{"formula": "MgZrO3", "sg": "R3c, No. 161", "xc": "DFT-HSE06", "computed band-gap energy [eV]": 6.46}
{"formula": "Ca3ZnO", "sg": "Pm-3m", "xc": "rMS-RPBEl", "heat of formation [eV atom⁻¹]": -1.11}
{"formula": "AlSe", "sg": "C2/m, No. 12", "xc": "MS2", "remark": "doubtful: it includes the strain energy of another functional's geometry", "total-energy difference E − E_R3m [meV/atom]": 56.10}
{"formula": "AlPS2Se2", "sg": "C2, No. 5", "xc": "N12", "remark": "doubtful: it includes the strain energy of another functional's geometry", "heat of formation [eV atom⁻¹]": -0.41}
{"formula": "K2Ca2IBr5", "sg": "Amm2", "xc": "DFT-r2SCAN", "electron band mass [m_0]": 0.83}
{"formula": "VIr", "sg": "Pm-3m, No. 221", "xc": "WC", "magnetic moment [μ_B/atom]": 0.78}
{"formula": "WRu2Ag", "sg": "Ama2, No. 40", "xc": "DFT-r2SCAN", "DOS near EF (about ±0.2 eV) [states/eV per atom]": 0.772}
{"formula": "LiAlSe2", "sg": "I-42d, No. 122", "xc": "DFT-PBEsol", "remark": "without LO-TO splitting", "highest phonon wavenumber at q = 0 (without LO–TO splitting) [cm-1]": 375}
{"formula": "NiIr7", "sg": "Fm-3m", "xc": "SevenNet-0 (machine-learned potential)", "average volume per atom [Å3/atom]": 14.3}
{"formula": "In4Se3S2", "sg": "C2/m", "xc": "DFT-r2SCAN", "remark": "without LO-TO splitting", "highest phonon wavenumber at q = 0 (without LO–TO splitting) [cm-1]": 257}
{"formula": "Ta4Mo3", "sg": "P6/mmm, No. 191", "xc": "DFT-PBEsol", "intrinsic resistivity at 300 K [μΩ cm]": 45.5}
{"formula": "PbLaAgSeTe2", "sg": "Cmcm, No. 63", "xc": "DFT-r2SCAN", "lattice parameter along the a axis [Å]": 4.457, "unit cell dimension b [Å]": 14.66, "c-axis length [Å]": 11.18, "calculated density [g/cm³]": 7.169, "mean nearest-neighbor separation [Å]": 2.887}
{"formula": "Zr2MgAl", "sg": "Pmmm, No. 47", "xc": "SevenNet-0 (machine-learned potential)", "remark": "doubtful: it relaxed to a cell whose proportions differ from the given one's by over 8%", "Hill-averaged shear modulus GH [GPa]": 23.34, "polycrystalline Young's modulus (Hill) [GPa]": 63.76, "ν_VRH": 0.366, "polycrystalline longitudinal elastic wave velocity vl [km s⁻¹]": 4.854, "shear sound speed (polycrystalline) [km s⁻¹]": 2.232, "elastic-constant Debye temperature TD [K]": 272.7}
{"formula": "BaMg2O3", "sg": "Immm, No. 71", "xc": "DFT-PBEsol", "remark": "without LO-TO splitting", "highest phonon wavenumber at q = 0 (without LO–TO splitting) [cm-1]": 514}
{"formula": "LaNiCuGa", "sg": "R3m", "case": "-3% uniaxial strain along [1-100]", "xc": "DFT-PBEsol", "remark": "without LO-TO splitting", "highest phonon wavenumber at q = 0 (without LO–TO splitting) [cm-1]": 260}
{"formula": "Sc2InN3", "sg": "Immm", "case": "+3% uniaxial strain along [100]", "xc": "PET-OMAD-S (machine-learned potential)", "average volume per atom [Å3/atom]": 11.8}